Simulation summary

compound; space group; system; method; result
palladium; -; -; GGA-PBE; "mean density of states in a window of roughly ±0.2 eV centred on EF 2.240 states/eV per atom; average Fermi velocity 2.810 10⁵ m/s"
Pb2TeS; Ima2; on the lattice of Hg2TeS; GGA-PBEsol; mean density of states in a window of roughly ±0.2 eV centred on EF 0.313 states/eV per atom